Calculated properties

According to CCSD(T)//ωB97X-D3(BJ), the gas-phase dissociation SiMe2(SMe) → SiMe2 + SMe (remark: not checked against measurements) has a dissociation energy at 0 K of 2.66 eV.
According to B2GP-PLYP-D3(BJ)//ωB97X-D3(BJ), the gas-phase dissociation Zn(NEtMe)2 → Zn(NEtMe) + NEtMe (remark: not checked against measurements) has a dissociation energy at 0 K of 3.07 eV.
According to B2GP-PLYP-D3(BJ)//ωB97X-D3(BJ), homolytic cleavage of the Te–H bond in gaseous TeH (remark: not checked against measurements) has a dissociation energy at 0 K of 2.64 eV.
At the CCSD(T)//ωB97X-D3(BJ) level, the dissociation of SnH2(NH2) into SnH(NH2) and H in the gas phase (remark: not checked against measurements) shows a dissociation energy at 0 K of 1.44 eV.
According to ωB97M-V//ωB97X-D3(BJ), the dissociation of WH2F4 into WHF4 and H in the gas phase (remark: not checked against measurements) has a dissociation energy at 0 K of 2.01 eV.
At the CCSD(T)//ωB97X-D3(BJ) level, the gas-phase dissociation AlMe2(OSiH3) → AlMe(OSiH3) + CH3 (remark: not checked against measurements) shows a dissociation energy at 0 K of 3.53 eV.
According to ωB97M-V//ωB97X-D3(BJ), the gas-phase dissociation CF2CFCF2 → CF2=C=CF2 + F (parent molecule: pentafluoroallyl radical) (remark: not checked against measurements) has a dissociation energy at 0 K of 2.74 eV.
According to B2GP-PLYP-D3(BJ)//ωB97X-D3(BJ), the gas-phase dissociation FeCpCl(CO)2 → FeCp(CO)2 + Cl (remark: not checked against measurements; spin-contaminated) has a dissociation energy at 0 K of 2.78 eV.
At the PBE0-D3(BJ)//ωB97X-D3(BJ) level, gas-phase SiH3(OCH2CF3) fragmentation yielding SiH3 and OCH2CF3 (remark: not checked against measurements) shows a dissociation energy at 0 K of 4.46 eV.
According to r2SCAN-D4//ωB97X-D3(BJ), the gas-phase dissociation Ni(C2Me2)(CO)3 → Ni(C2Me2)(CO)2 + CO (C2Me2: 2-butyne) (remark: not checked against measurements) has a dissociation energy at 0 K of 0.66 eV.
According to PBE0-D3(BJ)//ωB97X-D3(BJ), the dissociation of Al(CF3)Cl into Al(CF3) and Cl in the gas phase (remark: not checked against measurements) has a dissociation energy at 0 K of 3.54 eV.
According to ωB97M-V//ωB97X-D3(BJ), the gas-phase dissociation SiF3(OtBu) → SiF2(OtBu) + F (remark: not checked against measurements) has a dissociation energy at 0 K of 7.08 eV.
At the CCSD(T)//ωB97X-D3(BJ) level, the dissociation of SiHF2Br into SiHFBr and F in the gas phase (remark: not checked against measurements) shows a dissociation energy at 0 K of 6.82 eV.
At the r2SCAN-D4//ωB97X-D3(BJ) level, the dissociation of GeFCl2 into GeCl2 and F in the gas phase (remark: not checked against measurements) shows a dissociation energy at 0 K of 3.34 eV.
According to PBE0-D3(BJ)//ωB97X-D3(BJ), the dissociation of VOBr3 into VOBr2 and Br in the gas phase (remark: not checked against measurements) has a dissociation energy at 0 K of 2.61 eV.
At the CCSD(T)//ωB97X-D3(BJ) level, the gas-phase dissociation CFCl3 → CFCl2 + Cl (remark: not checked against measurements) shows a dissociation energy at 0 K of 3.19 eV.
According to CCSD(T)//ωB97X-D3(BJ), the dissociation of CrCl4 into CrCl3 and Cl in the gas phase (remark: not checked against measurements; some of this molecule's thresholds have a large triples correction) has a dissociation energy at 0 K of 2.57 eV.
At the PBE0-D3(BJ)//ωB97X-D3(BJ) level, the gas-phase dissociation SiH2(NH2)2 → SiH2(NH2) + NH2 (remark: not checked against measurements) shows a dissociation energy at 0 K of 4.36 eV.
According to ωB97M-V//ωB97X-D3(BJ), the gas-phase dissociation SiMe2(NEt2) → SiMe(NEt2) + CH3 (remark: not checked against measurements) has a dissociation energy at 0 K of 1.95 eV.
At the CCSD(T)//ωB97X-D3(BJ) level, the gas-phase dissociation SeH(NMe2) → Se(NMe2) + H (remark: not checked against measurements) shows a dissociation energy at 0 K of 2.77 eV.
According to PBE0-D3(BJ)//ωB97X-D3(BJ), the gas-phase dissociation Mo(O)MeCl → MoMeCl + O (remark: not checked against measurements) has a dissociation energy at 0 K of 6.43 eV.
According to PBE0-D3(BJ)//ωB97X-D3(BJ), the gas-phase dissociation Ga(NEtMe)2 → Ga(NEtMe) + NEtMe (remark: not checked against measurements) has a dissociation energy at 0 K of 0.98 eV.
At the B2GP-PLYP-D3(BJ)//ωB97X-D3(BJ) level, the gas-phase dissociation TeCl(OMe) → Te(OMe) + Cl (remark: not checked against measurements) shows a dissociation energy at 0 K of 2.67 eV.
At the ωB97M-V//ωB97X-D3(BJ) level, gas-phase SnCl3(NiPr2) fragmentation yielding SnCl3 and NiPr2 (remark: not checked against measurements) shows a dissociation energy at 0 K of 2.55 eV.